When ZnGaPS (R3m) is calculated with r2SCAN meta-GGA, the IR intensity of the strongest mode is 426 km/mol per formula unit, the ΣI_IR/V (all modes) is 15.51 km/mol per Å³, the strongest IR peak intensity normalized to the sum of all IR intensities is 34 % and the highest Γ-point phonon frequency without LO–TO splitting is 375 cm⁻¹.